DFT results

Compound  Symmetry  System  Functional  Remark  Result  experimental value
tetragonal Pd2AuSn  P4/mmm  -  PBEsol  -  K0 161 GPa  -
InGaSb2  R-3m  -  LDA  -  E_f 0.02 eV per atom  -
orthorhombic Ti3Co5  Cmmm  +1% uniaxial strain along [001]  PBEsol  -  lattice parameter a 6.384 Å; lattice parameter b 7.611 Å; c 3.900 Å; mass density 7.683 g/cm³; average nearest-neighbor distance ⟨dNN⟩ 2.432 Å; shortest Co–neighbor distance in the first coordination shell 2.392 Å  -
rhombohedral MgLa2SiO6  R-3  -3.6% biaxial strain in the (0001) plane, other dimensions held  HSE06  -  theoretical bandgap energy 5.22 eV  -
ferroelectric LiNbO3  R3c  -  RS-DDH  -  theoretical bandgap energy 5.16 eV  optical gap 3.78 eV (single crystal, indirect, non-reduced crystal, optical absorption)
monoclinic In3Ga3Al4P6Bi4  Cm  -  PBEsol  -  V/N 26.0 A^3/atom  -
monoclinic Mn2CoS2O4  Cm  +0.8% uniaxial strain along [010]  HISS  doubtful: the k-mesh, or the interpolation on it, may be too coarse  net spin moment 0.70 μB/atom  -
Na2Cd2GeSn  P-6m2  -  SevenNet-l3i5 (machine-learned potential)  -  K0 33 GPa  -